Relaxed structures from a DFT study of these cases:
- interstitial C in WN (Pm-3m)
- a neutral N vacancy in WN (Pm-3m)
- C trapped at a vacancy of N in WN (Pm-3m)
- a neutral W vacancy in WN (Pm-3m)
- C trapped at a vacancy of W in WN (Pm-3m)
- C migration by the interstitial mechanism in WN (Pm-3m); on the way C takes a site of N and pushes that atom out

They can include metastable forms, forms that only their symmetry keeps from distorting, and reference structures, such as a clean host or a free molecule. Many lattices were held, and may come from another functional. Learned potentials proposed many of the starting structures, and made any amorphous part.

A supercell (1 C, 48 N and 48 W atoms), relaxed in r2SCAN:
97
Lattice="8.2168 0 8.2168 0 8.2168 8.2168 -8.2168 0 8.2168" pbc="T T T"
N -2.057 0.001 4.108
N -0.008 2.057 4.113
W 2.052 2.056 4.218
N -4.111 0.002 6.16
N -0.002 0.002 6.163
N 4.106 0.002 6.163
W -0.005 2.054 6.162
N -0.002 4.11 6.163
N -2.056 0.001 8.216
N 2.052 0 8.213
N 6.16 0.001 8.215
N -4.105 2.056 8.211
W -2.054 2.056 8.211
N -0.004 2.055 8.213
W 2.052 2.056 8.222
N 4.108 2.056 8.213
N -2.055 4.11 8.216
N 2.052 4.111 8.213
N -0.002 6.163 8.215
N -0.004 0 10.27
W 2.051 0.01 10.27
N 4.108 0 10.27
C -6.164 2.055 10.271
W -4.001 2.055 10.27
W 0.007 2.057 10.27
W 4.098 2.054 10.27
W 8.106 2.057 10.27
N -4.106 4.115 10.269
W -2.06 4.114 10.27
N -0.004 4.112 10.27
W 2.054 4.101 10.27
N 4.108 4.112 10.27
W -4.106 6.163 10.27
W -0.007 6.165 10.27
W 2.051 8.109 10.271
W -2.053 8.214 10.27
N -0.007 8.213 10.269
N -2.056 0.001 12.324
N 2.052 0 12.327
N -4.105 2.055 12.329
W -2.054 2.056 12.328
N -0.004 2.056 12.327
W 2.052 2.056 12.318
N 4.107 2.056 12.326
W 6.158 2.056 12.328
N -6.165 4.116 12.329
N -2.055 4.11 12.324
N 2.052 4.111 12.326
N 6.16 4.11 12.324
N -4.11 6.165 12.324
W -2.056 6.164 12.339
N -0.003 6.163 12.324
W 2.052 6.162 12.328
N 4.106 6.163 12.324
W 6.16 6.164 12.339
N 2.052 8.213 12.329
N -0.002 0.002 14.377
W -4.107 2.057 14.378
W -0.005 2.054 14.378
W 4.109 2.057 14.378
W -6.166 4.113 14.378
N -4.111 4.11 14.38
W -2.055 4.121 14.378
N -0.002 4.11 14.377
W 2.05 4.113 14.378
N 4.106 4.11 14.377
W 6.162 4.121 14.378
W -4.099 6.163 14.378
W -0.013 6.166 14.378
W 4.118 6.163 14.378
W 8.203 6.166 14.378
W -6.163 8.215 14.378
W -2.058 8.207 14.378
W 2.054 8.215 14.378
W 6.159 8.207 14.378
W 2.052 2.055 16.322
W -2.059 2.056 16.428
N -0.008 2.055 16.428
N -2.057 4.11 16.432
N 2.053 4.115 16.427
W -6.165 6.161 16.428
N -4.11 6.163 16.432
W -2.057 6.164 16.417
N -0.002 6.165 16.432
W 2.052 6.167 16.428
N 4.106 6.165 16.432
W 6.16 6.164 16.417
N -6.164 8.212 16.428
W -2.056 4.114 18.487
N -0.008 4.114 18.487
W 2.052 4.219 18.487
W -4.106 6.168 18.487
W -0.007 6.16 18.487
N -4.106 8.213 18.487
W -2.058 8.214 18.487
N -0.002 6.165 20.541
W 2.052 6.167 20.545

A supercell (1 C, 47 N and 48 W atoms), relaxed in r2SCAN:
96
Lattice="8.2168 0 8.2168 0 8.2168 8.2168 -8.2168 0 8.2168" pbc="T T T"
W -2.045 -0.001 2.054
C 0 -0.001 2.055
W 2.045 0 2.054
W 0 2.046 2.054
N -2.067 0 4.116
N 2.067 0 4.116
W -2.053 2.053 4.11
N 0 2.067 4.116
W 2.052 2.053 4.11
W -6.163 0 6.163
N -4.109 0 6.163
W -2.055 0 6.163
N 0 0 6.165
W 2.054 0 6.163
N 4.108 0 6.163
W 6.162 0 6.163
W -4.109 2.054 6.163
W 0 2.053 6.163
W 4.108 2.054 6.163
W -2.053 4.108 6.163
N 0 4.108 6.163
W 2.053 4.108 6.163
W 0 6.163 6.163
N -6.15 0 8.21
N -2.055 0 8.217
N 2.055 0 8.217
N 6.15 0 8.21
W -6.164 2.053 8.216
N -4.108 2.056 8.217
W -2.055 2.055 8.217
N 0 2.055 8.217
W 2.055 2.055 8.217
N 4.107 2.056 8.217
W 6.163 2.053 8.216
N -2.057 4.107 8.217
N 2.056 4.107 8.217
N 0 6.149 8.21
W -2.054 6.164 8.216
W 2.053 6.163 8.216
N -4.092 0 10.271
W -2.051 0 10.271
N 0 0 10.271
W 2.05 0 10.271
N 4.091 0 10.271
W -4.104 2.051 10.271
W 0 2.052 10.271
W 4.104 2.051 10.271
N -4.109 4.108 10.271
W -2.052 4.104 10.271
N 0 4.092 10.271
W 2.052 4.104 10.271
N 4.108 4.108 10.271
W 0 6.171 10.271
N -2.055 0 12.326
N 2.055 0 12.326
N -4.108 2.056 12.326
W -2.055 2.055 12.326
N 0 2.055 12.326
W 2.055 2.055 12.326
N 4.107 2.056 12.326
N -6.16 4.109 12.326
N -2.057 4.107 12.326
N 2.056 4.107 12.326
N 6.16 4.109 12.326
N 0 6.15 12.332
W -6.162 6.162 12.326
N -4.109 6.16 12.326
W -2.053 6.164 12.326
W 2.053 6.164 12.327
N 4.109 6.16 12.326
W 6.162 6.162 12.326
N 0 0 14.378
W 0 2.053 14.38
N -4.109 4.108 14.38
W -2.053 4.108 14.38
N 0 4.108 14.38
W 2.053 4.108 14.38
N 4.108 4.108 14.379
W -4.109 6.162 14.38
W 0 6.163 14.379
W 4.108 6.162 14.38
N 0 2.068 16.427
N -2.057 4.109 16.434
N 2.056 4.109 16.434
N -4.108 6.16 16.434
W -2.055 6.162 16.434
N 0 6.162 16.434
W 2.055 6.161 16.433
N 4.107 6.16 16.434
W -2.052 4.113 18.488
N 0 4.125 18.488
W 2.052 4.113 18.488
W -4.104 6.166 18.488
W 0 6.164 18.488
W 4.104 6.166 18.488
N 0 6.162 20.543

A supercell (1 C, 48 N and 47 W atoms), relaxed in r2SCAN:
96
Lattice="8.2168 0 8.2168 0 8.2168 8.2168 -8.2168 0 8.2168" pbc="T T T"
W -0.045 1.93 2.054
N -2.079 0.001 4.113
W -2.056 2.05 4.11
N -0.01 2.041 4.115
W 2.052 1.919 4.156
N -4.105 0 6.138
N -0.007 0 6.186
W 2.052 0.003 6.227
N 4.112 0 6.186
W -4.11 2.047 6.161
W -0.002 2.047 6.165
W 4.107 2.047 6.164
N -0.002 4.107 6.161
N -2.033 0.001 8.212
N 2.052 0.009 8.24
N 6.138 0.001 8.212
W -6.165 1.919 8.168
N -4.103 2.04 8.21
W -2.057 2.05 8.214
W 6.161 2.049 8.214
N -0.002 2.078 8.216
W 2.052 2.094 8.222
N 4.106 2.078 8.216
N -2.056 4.107 8.216
N 2.053 4.127 8.215
N -0.002 6.175 8.216
W -2 0.005 10.271
N 0.021 0.009 10.271
W 2.052 0.016 10.271
N 4.083 0.008 10.271
W 6.104 0.005 10.271
W -4.068 1.929 10.271
C -6.165 2.014 10.27
W 0.01 2.09 10.271
W 4.095 2.089 10.271
N -4.104 4.107 10.271
W -2.06 4.119 10.271
N -0.002 4.128 10.271
N 4.107 4.127 10.271
W 2.052 4.163 10.271
W -4.11 6.143 10.271
W -0.044 6.251 10.271
N -0.055 8.201 10.271
N -2.033 0.001 12.329
N 2.052 0.009 12.302
N -4.103 2.041 12.332
W -2.057 2.05 12.327
N -0.002 2.078 12.325
W 2.052 2.094 12.319
N 4.106 2.078 12.325
N -6.165 4.106 12.329
N -2.056 4.107 12.326
N 2.053 4.127 12.326
N 6.161 4.107 12.326
W -6.165 6.146 12.32
N -4.109 6.155 12.325
W -2.049 6.165 12.33
N -0.002 6.175 12.326
N 4.107 6.175 12.326
W 6.154 6.164 12.33
W 2.052 6.231 12.368
N 2.052 8.2 12.385
W 2.052 0.003 14.315
N -0.007 0 14.355
W -0.002 2.047 14.377
W -6.164 4.115 14.367
N -4.11 4.107 14.377
W -2.056 4.127 14.379
N -0.002 4.107 14.381
W 2.052 4.115 14.391
N 4.107 4.107 14.381
W 6.161 4.127 14.379
W -4.103 6.166 14.382
W -0.009 6.166 14.376
W 4.114 6.166 14.376
W 8.208 6.166 14.382
W -2.056 8.209 14.379
W 6.161 8.21 14.379
N -0.009 2.042 16.426
N -2.056 4.107 16.432
N 2.052 4.106 16.43
W 2.052 6.146 16.438
W -6.165 6.232 16.391
N -4.11 6.175 16.433
W -2.063 6.165 16.428
N -0.003 6.156 16.433
N 4.108 6.155 16.433
W 6.168 6.165 16.428
N -6.165 8.2 16.373
W -2.051 4.118 18.487
N -0.007 4.108 18.488
W 2.053 4.147 18.488
W -0.003 6.144 18.487
W -4.068 6.25 18.487
N -4.057 8.201 18.487
N -0.003 6.156 20.542
